DFT results

compound & symmetry & case & measured & functional & remark & result \\
\hline
spinel CdGa$_2$O$_4$ & Fd$\bar{3}$m & Al$_{\mathrm{Ga}}$ defect, sublattice concentration 1/8 & - & PBE & - & lattice constant a 8.718 angstrom; mean distance between the dopant and its 6 nearest neighbours 1.964 angstrom; change in average atomic volume -1.181 % \\
cubic WO$_3$ & - & Vac$_{\mathrm{O}}^{0}$ defect, 32-atom simulation cell & - & PBEsol & - & average nearest-neighbor outward relaxation at the defect site 0.104 angstrom; largest displacement magnitude among host-lattice atoms 0.104 angstrom \\
TiO$_2$(B) & C2/m & (1 0 0) facet, 17.5 Å thin film & TiO2 (rutile, P42/mnm): mean surface energy 2.2 J/m² (anhydrous surface) & SevenNet-l3i5 (machine-learned potential) & doubtful: a label or description may not fit the structure that was computed & surface energy 1.27 J/m^2 \\
As & Cmce & sheet, 1 layer & - & LDA & - & ionization potential (IP) 4.36 eV \\
ScNbSi & Fmmm & - & - & AM05 & - & electronic DOS in a window of about ±0.4 eV centered on the Fermi energy 0.635 states/eV per atom \\
SnGe7C4 & Cm & Sb substituting for Ge (site 1 of 7), 1 in 21 & - & PBEsol & - & electronic DOS in a window of about ±0.4 eV centered on the Fermi energy 0.118 states/eV per atom \\
SiO$_2$ & C2 & N$_{\mathrm{O}}$ defect (site 4 of 5), sublattice concentration 1/16 & undoped SiO2 (amorphous): band gap 8.9 eV (approximate) & HSE03 & - & computed max. energy gap near E$_F$ 3.405 eV; computed occupied-unoccupied gap 2.401 eV; total spin moment m$_s$ of the cell 1 Bohr magnetons; maximum spin magnetic moment on a single atom 0.582 Bohr magnetons \\
ordered SnS$_{0.5}$Se$_{0.5}$ & R$\bar{3}$m & Vac$_{\mathrm{Sn}}^{0}$ defect (next to 6 Se), 32-atom simulation cell & - & PBEsol & - & average nearest-neighbor outward relaxation at the defect site 0.039 angstrom; largest displacement magnitude among host-lattice atoms 0.100 angstrom \\
HfZrGeTiO$_8$ & I$\bar{4}$ & - & - & r2SCAN & doubtful: the cell and its end members may not have kept one structure & energy relative to the composition-weighted average of HfZr$_2$TiO$_8$ and HfGe$_2$TiO$_8$ in their I$\bar{4}$ forms 40.34 meV atom⁻¹ \\
ordered Cd$_{0.5}$Zn$_{0.5}$O & P3m1 & - & - & PBE+D4 & doubtful: it includes the strain energy of another functional's geometry & formation energy from the elements -1.23 eV/atom \\
TiVO$_4$ & P2$_1$/m & - & - & PBE & - & computed band-gap energy 0.29 eV \\
4H-ZnS & P6$_3$mc & Vac$_{\mathrm{S}}^{0}$ defect (site 2 of 2), zinc-rich, 32 atoms/cell & - & SevenNet-l3i5 (machine-learned potential) & - & E$_f$ 2.22 eV \\
Rh & Fm-3m & (311) surface, 12.5 Å film & - & PBE & doubtful: it includes the strain energy of another functional's geometry & surface energy 2.57 J/m^2 \\
CoNi$_2$Si$_6$ & Immm & Co$_{\mathrm{i}}^{0}$ defect, 36-atom supercell, referenced to the pure elements & - & PBE & doubtful: it includes the strain energy of another functional's geometry & E$_f$ 0.63 eV \\
ordered GaP$_{0.4}$As$_{0.6}$ & Imm2 & - & - & PBEsol & - & formation energy from the elements -0.35 eV/atom \\
ordered Al$_{0.625}$Ga$_{0.375}$As$_{0.5}$Sb$_{0.5}$ & Pm & - & - & PBEsol & - & cell volume per atom 25.9 Å3/atom \\